Computed values

[r2SCAN+rVV10 shifted to the HSE06 gap] Rb2Sc2HfS6 [C2/m]: refractive index at 589 nm (perpendicular to the ab plane) = 2.27, refractive index at 589 nm (along a) = 2.52, refractive index at 589 nm (along b) = 2.52
[r2SCAN shifted to the HSE06 gap] monoclinic NpO6PuSr2 [P2_1/c]: refractive index at 589 nm (perpendicular to the ab plane) = 2.19, refractive index at 589 nm (along a) = 2.26, refractive index at 589 nm (along b) = 2.29